Computed values

With r2SCAN+rVV10, we obtain for Ba2Si5N8 [Pmn21] a formation enthalpy of -1.45 eV/atom.

With r2SCAN+rVV10, we obtain for AgI2 [C2/m] a bulk elastic modulus of 22 GPa.

With Boltzmann equation in r2SCAN, we obtain for Hf7B6CN2 [Cmmm] a mean relative phonon linewidth at room temperature (r2SCAN) of 0.5 %.

Calculations on CdMgLi2P2 [P-4m2] with r²SCAN yield a κ_L along the highest-κ direction at room temperature (r2SCAN, BTE) of 4.05 W/(m·K).

With Boltzmann equation in the hybrid HSE06, we obtain for chromium dioxide [Pnma] (temperature: 300) a mode-averaged relative phonon linewidth ⟨Γ/ω⟩ (HSE06 + BTE, 300 K) of 1.16 % and a wave-like tunneling fraction of κ_L at room temperature from the Boltzmann transport equation with HSE06 of 1.44 %.

As measured, BaO (Fm-3m) has an electronic permittivity of 3.9 (square of refractive index). Calculations on B8 barium oxide with r2SCAN0 yield an ε_∞ of 3.73, a lowest optical phonon frequency at Γ of 81 cm-1 and a frequency of the highest optical mode at the Γ point (LO–TO splitting included) of 448 cm-1.

With RPBE, we obtain for PtSbTe [P213] (compare: mixture) a volume V from the Hammer–Hansen–Nørskov functional (RPBE) of 24.96 Å³ per atom and a RPBE formation energy of -0.367 eV/atom.

Calculations on wurtzite-derived Mg2SbN3 [Cmc21] with Boltzmann equation in the hybrid HSE06 yield a wave-like tunneling fraction of κ_L at room temperature from the Boltzmann transport equation with HSE06 of 0.38 %, a max/min LTC anisotropy at room temperature (DFT-HSE06 + BTE) of 1.27, a smallest eigenvalue of κ_lat (HSE06, phonon BTE, T = 300 K) of 38.09 W/(m·K), a mode-averaged relative phonon linewidth ⟨Γ/ω⟩ (HSE06 + BTE, 300 K) of 0.49 %, an average lattice thermal conductivity at room temperature from the Boltzmann transport equation (HSE06) of 41.75 W/(m·K) and a HSE06 mean lattice thermal conductivity κ_lat at room temperature including boundary scattering in 50 nm grains of 11.5 W/(m·K).

Calculations on LiCaSb [Pnma] with HSE yield a largest principal value of the lattice thermal conductivity tensor at room temperature (HSE06, phonon BTE) of 4.24 W/(m·K).

With Boltzmann equation in r2SCAN, we obtain for AlHg2AgTe4 [I-4] (temperature: 300, grain: 20) a BTE-calculated mean phonon thermal conductivity κ_ph at room temperature using the r²SCAN functional of 0.72 W/(m·K), a lattice thermal conductivity along the least conductive direction at room temperature (BTE, r2SCAN) of 0.70 W/(m·K), a κ_L,max/κ_L,min at room temperature (r2SCAN, BTE) of 1.05, a ⟨Γ/ω⟩ (phonon BTE, r2SCAN, 300 K) of 6.21 %, a relative coherence contribution to the lattice thermal conductivity at room temperature (BTE, r2SCAN) of 11.30 % and a mean phonon thermal conductivity κ_ph at room temperature and 20 nm grain size calculated with the r2SCAN functional of 0.314 W/(m·K).

Calculations on Nb6Mo5Ru [Immm] with r²SCAN yield a total magnetic moment per atom of 0.00 μB/atom.

With Boltzmann equation in r2SCAN, with Ge's mass set to 118.7, we obtain for pyrochlore Lu2Ge2O7 [Fd-3m] (temperature: 300, mass of: Ge, mass: 118.7) a share of κ_lat due to interband phonon tunnelling at room temperature (r2SCAN, Boltzmann equation, mass substitution on one element) of 14.76 %, a 4-phonon to total scattering rate ratio τ_4ph⁻¹/τ_tot⁻¹ for heat-carrying modes with one element's mass rescaled (phonon BTE, r2SCAN, 300 K) of 17.0 %, a phonon mean free path at 50% cumulative lattice thermal conductivity at room temperature (BTE, r2SCAN, one element's mass changed) of 28.2 nm, an a-axis lattice thermal conductivity κ_lat at room temperature with mass substitution on one element (r2SCAN, phonon BTE) of 4.42 W/(m·K), a κ_l,b (300 K, BTE, r2SCAN, mass substitution on one element) of 4.42 W/(m·K) and a c-axis lattice thermal conductivity at room temperature from the Boltzmann transport equation in r2SCAN with the atomic mass of one element altered of 4.42 W/(m·K).

With r2SCAN+rVV10, we obtain for Ge4SiS6 [Cc] a total magnetic moment per atom of 0.00 μB/atom.

With Meep, on r2SCAN, we obtain for Ga3Zn2Mg3 [Pmmm] a WGP extinction ratio at 365 nm of 28.0 dB and a pass-axis transmittance of the wire grid at 365 nm of 83 %.

Calculations on Tb4Fe29Si5 [C2/m] with r²SCAN yield a bulk elastic modulus of 123 GPa.

Calculations on BiSb3S6 [P21/m] with r2SCAN+rVV10 yield a modulus of rigidity (G) of 18 GPa and a modulus of elasticity in tension of 45 GPa.

With HSE, we obtain for AgP3S6 [P2/c] a calculated bandgap energy of 2.73 eV.

Calculations on copper chromite [I41/amd] with Boltzmann equation in r2SCAN+U yield an off-diagonal share of the phonon thermal conductivity at room temperature in an r2SCAN+U BTE calculation of 8.00 % and a r2SCAN+U BTE mode-averaged phonon linewidth normalized by frequency at room temperature of 2.60 %.

With r2SCAN+rVV10, we obtain for ordered CdTe0.2S0.8 [I-4m2] a total magnetic moment per atom of 0.00 μB/atom.

With HSE, we obtain for HgCuS2 [I-42d] a total magnetic moment per atom of 0.14 μB/atom.

Calculations on ZrGe4O10 [P-1] with r²SCAN yield a formation enthalpy of -2.13 eV/atom.

Calculations on Zn2BaO3 [Cmc21] with HSE yield a calculated smallest direct band-gap energy E_g,dir of 3.59 eV.

Calculations on the (120) surface of CrFeAs2 [Pnnm] with r²SCAN (remark: perhaps lowered by a distortion) yield a surface energy of 1.03 J/m2.

When CaTiO3 (Pnma) is measured, the formation enthalpy is -1658.5 kJ/mol, or -3.4379 eV/atom (perovskite, 298 K). Calculations on orthorhombic calcium titanate [Pnma] with PBE0 yield a formation enthalpy of -3.30 eV/atom.

Calculations on Al4Fe3Mn2 [P-3m1] with r2SCAN, at 300 K with vibrations yield a phonon-corrected volume V at room temperature from the r2SCAN meta-GGA of 13.25 Å³ per atom.

With HSE, we obtain for SnZn2GeP4 [I-4] (temperature: 300, grain: 2) a phonon thermal conductivity along c at room temperature from Boltzmann transport calculations with the HSE06 hybrid functional of 33.01 W/(m·K).

Calculations on TaNi2 [I4/mmm] with r²SCAN yield a total magnetic moment per atom of 0.00 μB/atom.

With r²SCAN, we obtain for CuMg2Ba [Cmcm] a cell volume per atom of 27.5 Å³ per atom.

Calculations on ZrHf2O [Cc] with r2SCAN+rVV10 yield a density ρ of 11.16 g/cm^3, an energy relative to the most stable decomposition products of 5 meV atom⁻¹, an atomization energy per atom of 7.07 eV/atom and a density of states at the Fermi level of 0.27 per eV per atom.

With r²SCAN, we obtain for Tc2Fe3Si [I41/amd] (remark: the magnetic order is undecided) a maximum local moment m_max of 2.76 Bohr magnetons, a J_s of 0.00 T, a magnitude of the spin polarisation P at the Fermi energy of 0.00 % and an E(lowest non-FM order) − E(FM) of -2 meV per magnetic atom.

Calculations on Be2MgSe3 [Cmc21] (temperature: 900, bands: hse06, carriers: electrons, doping: 19) with phonons at Γ and the response to a field (r2SCAN+rVV10) yield an ε_static as supplied to AMSET of 7.7 and an effective PO phonon energy ħω_PO of 53 meV.

With rev-vdW-DF2, we obtain for digallium pentatelluride [C2/m] a total magnetic moment per atom of 0.00 μB/atom.